Simulation summary

Calculations on BiSc$_{6}$O$_{12}$ (space group R$\bar{3}$) with DFT-r2SCAN yield a Sc–O nearest-neighbor distance of 2.06 Å and a Bi–O nearest-neighbor distance of 2.08 Å.
Calculations on Ca$_{2}$VWO$_{6}$ (space group C2/m) with r²SCAN+U yield a W–O nearest-neighbor distance of 1.93 Å, a V–O nearest-neighbor distance of 2.05 Å and a Ca–O nearest-neighbor distance of 2.32 Å.
Calculations on C7H5CuN5O3 (space group P-1) with r²SCAN+rVV10 yield an O–H nearest-neighbor distance of 0.98 Å, a C–H nearest-neighbor distance of 1.08 Å, a C–N nearest-neighbor distance of 1.17 Å, a C–O nearest-neighbor distance of 1.23 Å and a Cu–N nearest-neighbor distance of 1.94 Å.
Calculations on C$_{10}$H$_{12}$N$_{4}$O$_{2}$SZn (space group P$\bar{1}$) with r²SCAN+rVV10 yield a Zn–O nearest-neighbor distance of 2.01 Å.
With DFT-r2SCAN, we obtain for LaNi4Zn8 (space group I4/mmm) a Ni–Zn nearest-neighbor distance of 2.49 Å and a La–Zn nearest-neighbor distance of 2.99 Å.
With DFT-r2SCAN, we obtain for BaAgZrF7 (space group Pnma) a Zr–F nearest-neighbor distance of 2.06 Å, an Ag–F nearest-neighbor distance of 2.50 Å and a Ba–F nearest-neighbor distance of 2.75 Å.
With r²SCAN+rVV10, we obtain for BaCuSbSe3 (space group Pbam) a Cu–Se nearest-neighbor distance of 2.43 Å, a Sb–Se nearest-neighbor distance of 2.59 Å and a Ba–Se nearest-neighbor distance of 3.20 Å.
Calculations on Co2Te3Se (space group C2/m) with r²SCAN+rVV10 yield a Co–Se nearest-neighbor distance of 2.37 Å and a Co–Te nearest-neighbor distance of 2.51 Å.
Calculations on C$_{18}$H$_{16}$Ge (space group C2/c) with r²SCAN+rVV10 yield a C–H nearest-neighbor distance of 1.08 Å, a closest C–C contact distance of 1.22 Å and a Ge–C nearest-neighbor distance of 1.90 Å.
Calculations on Sr$_{2}$Rh$_{5}$B$_{4}$ (space group Fmmm) with DFT-r2SCAN yield a Rh–B nearest-neighbor distance of 2.13 Å and a Sr–B nearest-neighbor distance of 3.06 Å.
Calculations on PdAg2Zn6 (space group P-62m) with DFT-r2SCAN yield a Pd–Zn nearest-neighbor distance of 2.61 Å and an Ag–Zn nearest-neighbor distance of 2.64 Å.
With DFT-r2SCAN, we obtain for SrAu5Al (space group I-4m2) an Au–Al nearest-neighbor distance of 2.66 Å, a closest Au–Au contact distance of 2.81 Å and a Sr–Au nearest-neighbor distance of 3.09 Å.
Calculations on SrCoSi$_{2}$ (space group R$\bar{3}$m) with DFT-r2SCAN yield a Co–Si nearest-neighbor distance of 2.33 Å and a Sr–Si nearest-neighbor distance of 3.19 Å.
With r²SCAN+rVV10, we obtain for Rb$_{2}$Ag$_{2}$ThSe$_{4}$ (space group C2/m) an Ag–Se nearest-neighbor distance of 2.67 Å, a Th–Se nearest-neighbor distance of 2.92 Å and a Rb–Se nearest-neighbor distance of 3.44 Å.
Calculations on Ba$_{3}$Fe$_{2}$WO$_{9}$ (space group P$\bar{3}$m1) with r²SCAN+U yield a W–O nearest-neighbor distance of 1.93 Å, a Fe–O nearest-neighbor distance of 1.95 Å and a Ba–O nearest-neighbor distance of 2.83 Å.
With r²SCAN+rVV10, we obtain for NaAgSnBr6 (space group P312) a Sn–Br nearest-neighbor distance of 2.63 Å, an Ag–Br nearest-neighbor distance of 2.82 Å and a Na–Br nearest-neighbor distance of 2.97 Å.
Calculations on Sc$_{2}$Rh$_{3}$Al$_{9}$ (space group C2/c) with DFT-r2SCAN yield a Rh–Al nearest-neighbor distance of 2.48 Å and a Sc–Al nearest-neighbor distance of 2.93 Å.
With DFT-r2SCAN, we obtain for CaGa3(BO3)4 (space group R32) a B–O nearest-neighbor distance of 1.36 Å, a Ga–O nearest-neighbor distance of 1.91 Å and a Ca–O nearest-neighbor distance of 2.39 Å.
Calculations on Zn$_{2}$RhO$_{4}$ (space group P4$_{1}$22) with DFT-r2SCAN yield a Zn–O nearest-neighbor distance of 1.96 Å and a Rh–O nearest-neighbor distance of 1.98 Å.
Calculations on NiV$_{2}$(NH$_{3}$)$_{2}$O$_{6}$ (space group Pnma) with r²SCAN+U yield a N–H nearest-neighbor distance of 1.02 Å, a V–O nearest-neighbor distance of 1.64 Å and a Ni–N nearest-neighbor distance of 2.06 Å.
Calculations on CeAgAsO (space group P4/nmm) with DFT-r2SCAN yield a Ce–O nearest-neighbor distance of 2.35 Å and an Ag–As nearest-neighbor distance of 2.71 Å.
Calculations on La$_{4}$RhIn$_{12}$ (space group Im$\bar{3}$m) with DFT-r2SCAN yield a Rh–In nearest-neighbor distance of 2.69 Å, a closest In–In contact distance of 3.18 Å and a La–In nearest-neighbor distance of 3.38 Å.
With DFT-r2SCAN, we obtain for ScAu$_{8}$Ga$_{2}$ (space group C2/m) an Au–Ga nearest-neighbor distance of 2.60 Å, a closest Au–Au contact distance of 2.81 Å and a Sc–Au nearest-neighbor distance of 2.85 Å.
Calculations on Ti$_{3}$PdIn$_{2}$ (space group P4/mmm) with DFT-r2SCAN yield a Ti–Pd nearest-neighbor distance of 2.77 Å, a closest In–In contact distance of 2.95 Å and a closest Ti–Ti contact distance of 2.95 Å.